Simulation summary

SrCa3Al4O10 (P1); HSE06; heat of formation -3.1 eV per atom
Ge2Bi2S5 (P-3m1, No. 164); LDA (remark: doubtful: it includes the strain energy of another functional's geometry); heat of formation -0.4 eV per atom
NbRu6Al5 (Immm, No. 71); r²SCAN; heat of formation -0.7 eV per atom
zirconium disulfide (ZrS2) (R-3m, No. 166), sheet, 1 layer; LDA; heat of formation -1.7 eV per atom
CuAlSTe (Ama2, No. 40); PET-MAD-S 1.6 (machine-learned potential); heat of formation -0.6 eV per atom
TaTiSi (P4/mbm, No. 127); r²SCAN; heat of formation -0.7 eV per atom
ordered BePbP0.5As1.5 (C2, No. 5); PBEsol; heat of formation 0.0 eV per atom
Li6NCl3 (P-3m1, No. 164); PBEsol; heat of formation -1.3 eV per atom
Ga2AlPAs2 (Imm2); PBEsol; heat of formation -0.4 eV per atom
Zr6FeCo5 (Cmmm, No. 65); BEEF-vdW (remark: doubtful: it includes the strain energy of another functional's geometry); heat of formation -0.3 eV per atom
MgYZn2In (F222, No. 22); SOGGA (remark: doubtful: it includes the strain energy of another functional's geometry); heat of formation -0.3 eV per atom
Cs2BaSn2S4 (C2/m, No. 12); PBEsol; heat of formation -1.1 eV per atom
Mg2MnSe3 (Imm2, No. 44); PBEsol (remark: not the ground state); heat of formation -0.9 eV per atom
ZrTe3 (P21/m); SCAN+rVV10 (remark: doubtful: it includes the strain energy of another functional's geometry); heat of formation -0.8 eV per atom
PdAsO4 (I41md, No. 109); HSE06 (remark: doubtful: it includes the strain energy of another functional's geometry); heat of formation -0.6 eV per atom
Zr2SeS (Pc); optB88-vdW; heat of formation -1.6 eV per atom
RbKMgH4 (I4mm); PET-MAD-S 1.6 (machine-learned potential); heat of formation -0.3 eV per atom
Hg2Zn5S6Se (Cm, No. 8); PBEsol; heat of formation -0.6 eV per atom
ordered Sc0.1Ga0.1Al0.8N (Cm, No. 8); LDA (remark: doubtful: it includes the strain energy of another functional's geometry); heat of formation -1.6 eV per atom
Mo5Ag (C2/m, No. 12); PBEsol; heat of formation 0.3 eV per atom
NbVRu2 (P4/mmm, No. 123); HSE06 (remark: doubtful: it includes the strain energy of another functional's geometry); heat of formation -0.4 eV per atom
W5Mo2C7 (P-6m2, No. 187); PBEsol; heat of formation -0.2 eV per atom
CuAgAs2O4 (P1, No. 1); PBEsol; heat of formation -0.8 eV per atom
Ti2Pt3 (Cmcm, No. 63); vdW-DF-cx (remark: doubtful: it includes the strain energy of another functional's geometry); heat of formation -1.0 eV per atom